crystal  system  method  result
Co_2 supported on adsorbate-free hexagonal-phase La2O3(0001)  lowest-energy structure lying parallel to the surface  r²SCAN+rVV10  minimum Co–Co distance within the cluster 2.25 Å; nearest-neighbour distance to surface O 1.85 Å; Bader charge transfer from the cluster to the support (positive when the cluster loses electrons) 0.08 e; cluster net spin magnetic moment from Hirshfeld analysis 4.1 μ_B; binding energy of the cluster to the surface, relative to the free cluster in the same frozen geometry (positive if bound) 2.89 eV
6-atom Co cluster on bare CoSi2(111), ending in a Si-Co-Si trilayer  most stable isomer not lying flat on the surface  r²SCAN+rVV10  minimum Co–Co distance within the cluster 2.24 Å; nearest-neighbour distance to surface Si 2.21 Å; Bader charge transfer from the cluster to the support (positive when the cluster loses electrons) -0.50 e; cluster net spin magnetic moment from Hirshfeld analysis 9.5 μ_B; binding energy of the cluster to the surface, relative to the free cluster in the same frozen geometry (positive if bound) 15.31 eV